rigid-ion Morse (force field) predicts that two-layer pseudowollastonite (CaSiO3) in C2/c (+2% biaxial strain in the (001) plane, other dimensions held) has an energy relative to the unstrained cell of 4.983 meV/atom and a mean in-plane stress, positive in tension of 2.773 GPa.
PET-OMAD-S (machine-learned potential) gives trigonal SnSi3 in P-3m1 (+4.5% uniaxial strain along [0001], other dimensions held) an energy relative to the unstrained cell of 20.40 meV/atom and a uniaxial stress, positive in tension of 5.990 GPa.
PBEsol predicts that B3 AlP (+3.6% uniaxial strain along [111], other dimensions held) has an energy relative to the unstrained cell of 13.15 meV/atom and a uniaxial stress, positive in tension of 5.669 GPa.
LDA predicts that monoclinic Sc3AsS2Se4 in Cm (+2.25% uniaxial strain along [010]) has an energy relative to the unstrained cell of 3.606 meV/atom and a uniaxial stress, positive in tension of 2.381 GPa.
PBEsol predicts that tetragonal MgCdS2 in P-4m2 (-2.4% biaxial strain in the (001) plane) has an energy relative to the unstrained cell of 4.422 meV/atom and a mean in-plane stress, positive in tension of -1.258 GPa.
r2SCAN predicts that orthorhombic BaCu4As2 in Cmmm (+1.2% biaxial strain in the (100) plane) (remark: doubtful) has an energy relative to the unstrained cell of 2.428 meV/atom.
r2SCAN+SOC predicts that In2AlAsSb2 in P3m1 (+1% biaxial strain in the (0001) plane) has an energy relative to the unstrained cell of 1.993 meV/atom and a mean in-plane stress, positive in tension of 1.021 GPa.
r2SCAN predicts that monoclinic Bi2Se3 in P21/m (-3% biaxial strain in the (100) plane) has an energy relative to the unstrained cell of 11.70 meV/atom and a mean in-plane stress, positive in tension of -1.966 GPa.
PET-OMat-S (machine-learned potential) predicts that rock-salt InAs in Fm-3m (-2% biaxial strain in the (001) plane) has an energy relative to the unstrained cell of 8.895 meV/atom and a mean in-plane stress, positive in tension of -3.095 GPa.
PET-OMat-S (machine-learned potential) gives tetragonal MoRu2Ni2 in I4mm (+1.5% shear strain between [001] and [110]) an energy relative to the unstrained cell of 1.468 meV/atom and a shear stress of 2.383 GPa.
PBEsol predicts that tetragonal Al4NP2Sb in P-4m2 (+1.6% biaxial strain in the (110) plane, other dimensions held) has an energy relative to the unstrained cell of 5.826 meV/atom and a mean in-plane stress, positive in tension of 2.974 GPa.
r2SCAN gives rhombohedral Zn3Ga2Se6 in R3 (+2% uniaxial strain along [0001]) an energy relative to the unstrained cell of 2.877 meV/atom and a uniaxial stress, positive in tension of 1.915 GPa.
r2SCAN gives MgCN2 in R-3m (-0.5% uniaxial strain along [0001]) an energy relative to the unstrained cell of 0.339 meV/atom and a uniaxial stress, positive in tension of -1.858 GPa.
PET-OMat-S (machine-learned potential) predicts that tetragonal B2NP in P-4m2 (+1.6% biaxial strain in the (001) plane) has an energy relative to the unstrained cell of 6.849 meV/atom and a mean in-plane stress, positive in tension of 7.750 GPa.
r2SCAN+D3(BJ) gives orthorhombic BiN2F5 in Immm (+2.4% shear strain between [010] and [100]) an energy relative to the unstrained cell of 0.200 meV/atom and a shear stress of 0.160 GPa.
PET-OMat-S (machine-learned potential) gives TaNb2Mo5 in I4/mmm (-1% biaxial strain in the (001) plane) an energy relative to the unstrained cell of 4.211 meV/atom and a mean in-plane stress, positive in tension of -4.128 GPa.
r2SCAN gives paratellurite (TeO2) (+1.2% uniaxial strain along [100]) an energy relative to the unstrained cell of 0.072 meV/atom and a uniaxial stress, positive in tension of 0.146 GPa.
PBEsol predicts that FeSi-type RuSi in P213 (+1.5% biaxial strain in the (001) plane) has an energy relative to the unstrained cell of 5.456 meV/atom and a mean in-plane stress, positive in tension of 4.487 GPa.
rVV10 predicts that hexagonal WSSe in P-6m2 (+2.4% shear strain between [1-100] and [0001]) has an energy relative to the unstrained cell of 0.515 meV/atom and a shear stress of 0.336 GPa.
HSE06+D3(BJ) predicts that trigonal HfPtSe3Te in P3m1 (-0.75% biaxial strain in the (0001) plane) has an energy relative to the unstrained cell of 1.291 meV/atom and a mean in-plane stress, positive in tension of -1.218 GPa.
r2SCAN predicts that orthorhombic NiGe in Pnma (-1.5% uniaxial strain along [010]) (remark: doubtful) has an energy relative to the unstrained cell of 0.776 meV/atom.
rVV10 predicts that trigonal ZrSn2S5Se in P3m1 (+1.6% biaxial strain in the (0001) plane, other dimensions held) has an energy relative to the unstrained cell of 5.436 meV/atom and a mean in-plane stress, positive in tension of 2.188 GPa.
non-SCC DFTB (tight binding) predicts that monoclinic SiO2 in P21/c (+1.5% biaxial strain in the (100) plane, other dimensions held) has an energy relative to the unstrained cell of 0.836 meV/atom and a mean in-plane stress, positive in tension of 0.835 GPa.
r2SCAN predicts that hexagonal ZnTe in P63mc (+1.2% shear strain between [11-20] and [0001]) has an energy relative to the unstrained cell of 0.268 meV/atom and a shear stress of 0.251 GPa.